Simulation summary

Formula & Case & Method & Remark & Total spin moment ms of the cell [μ_B] & Highest spin moment of any atom [μ_B] \\
\hline
chalcopyrite magnesium germanium phosphide & Rh on the Ge site, 1 in 8 & optB88-vdW & doubtful: the moment doesn't fit the electron count, so bands are partly filled on this k-mesh & 0.897 & 0.268 \\